First-principles data

- orthorhombic hafnium zirconium nitride HfZr2N4 (Pnma): HSE mean atomic volume 12.2 Å³ per atom
- monoclinic yttrium indium nitride YIn3N4 (Cm): a fit to the RPA's screening (on r²SCAN's bands) range-separation parameter 1.31 Å⁻¹
- mullite-type Al5O9B: r²SCAN heat of formation -3.20 eV/atom
- Ba5As2O2 (Ima2): HSE calculated energy gap 1.74 eV
- iron vanadate-IV: r²SCAN+U heat of formation -2.04 eV/atom; vs experiment: FeVO4 (P-1): formation enthalpy -277.72 kcal/mol, or -2.0072 eV/atom (298 K)
- orthorhombic intermetallic Sc5Co (Cmcm): r²SCAN magnetization M 0.35 μ_B/atom
- monoclinic intermetallic TiTa8W2 (C2/m): GGA-PBEsol mean atomic volume 17.1 Å³ per atom
- CdBe2Se3 (Fdd2): HSE p-type Fermi surface complexity factor calculated with the HSE06 hybrid functional 1.1, mh* in the lightest direction (HSE06) 0.37 m0, HSE06 hole effective mass along the heaviest direction 1.49 m0, minimum vertical separation between the two highest valence bands near the VBM (HSE06) 0.04 eV, assured hole complexity factor calculated with the HSE06 hybrid functional 1.1, assured HSE06 hole DOS effective mass 0.66 m0